Simulation summary

crystal  symmetry  case  theory  mean width of the phonons, as a share of their frequency, at 300 K by the Boltzmann equation in HSE06 [%]
tetragonal Li3NiFe4O8  P-4m2, No. 115  temperature: 300  Boltzmann equation in the hybrid HSE06  3.53